DFT results

Crystal  Symmetry  System  Theory  Result  experimental value
NaPdCrF6  P42nm  -  r2SCAN+U  ρ 4.25 g/cm3; energy relative to the most stable decomposition products 10 meV per atom  -
Ag3AuO2  R-3m  -  r2SCAN+rVV10  ρ 5.19 g/cm3; E_coh 3.01 eV per atom  -
La2CCl2  P-3m1  -  r2SCAN+rVV10  ρ 4.61 g/cm3; E_coh 5.44 eV per atom  -
FeF3  Pm-3m  -  DFT-PBE  ρ 3.18 g/cm3; E_coh 4.29 eV per atom  FeF3 (R-3c): density 3.52 g/cm³ (293 K), cohesive energy 4.25 eV per atom (heats of formation)
LiNiMn2F7  P-1  -  r2SCAN+U  ρ 3.92 g/cm3; energy relative to the most stable decomposition products 25 meV per atom  -
Cs3LaCl6  Fm-3m  -  DFT (r2SCAN)  ρ 2.84 g/cm3; energy relative to the most stable decomposition products 85 meV per atom; E_coh 3.81 eV per atom  -
GdPd5In4  P4/m  -  DFT (r2SCAN)  ρ 10.43 g/cm3; E_coh 4.04 eV per atom; N(E_F) 0.30 per eV per atom  -
LiNdBi6  Fm-3m  -  DFT (r2SCAN)  ρ 9.75 g/cm3; energy relative to the most stable decomposition products 130 meV per atom; N(E_F) 0.54 per eV per atom  -
Sb6O13  C2  -  DFT (r2SCAN)  ρ 5.59 g/cm3; energy relative to the most stable decomposition products 37 meV per atom; E_coh 4.18 eV per atom  -
Mg4Cr3O13  I-42m  -  DFT-PBE  ρ 2.35 g/cm3; energy relative to the most stable decomposition products 87 meV per atom; E_coh 5.07 eV per atom  -
Ni3In  Pm-3m  -  DFT-PBEsol  ρ 9.67 g/cm3; N(E_F) 1.02 per eV per atom  -
NiPd4In5  P4/mmm  -  DFT (r2SCAN)  ρ 10.36 g/cm3; energy relative to the most stable decomposition products 35 meV per atom; E_coh 3.78 eV per atom; N(E_F) 0.33 per eV per atom  -
Fe2O3  C2/m  -  r2SCAN+U  ρ 4.78 g/cm3  Fe2O3 (hematite, R-3c): density 5.26 g/cm³ (specific gravity)
Na3Ni11Co3O28  P1  without spin polarization  r2SCAN+rVV10  ρ 4.30 g/cm3; E_coh 4.55 eV per atom  -
Li7Au2As3  Imm2  no spin  DFT (r2SCAN)  ρ 6.19 g/cm3; E_coh 2.85 eV per atom; N(E_F) 0.001 per eV per atom  -
HoScPd  Pnma  -  DFT (r2SCAN)  ρ 7.79 g/cm3; N(E_F) 0.97 per eV per atom  -